{"compound": "ordered MnFeHf0.5Zr0.5Si2", "space_group": "C222", "system": "+3.6% shear strain between [010] and [001]", "method": "r2SCAN+rVV10", "density of states within about 0.2 eV of the Fermi level [states/eV per atom]": 0.407, "spin polarisation near the Fermi level [%]": 25.48, "largest spin moment on one atom [μB]": 2.725}
{"compound": "Ca2Pt3Si", "space_group": "R-3m", "method": "MS2", "density of states within about 0.2 eV of the Fermi level [states/eV per atom]": 0.458}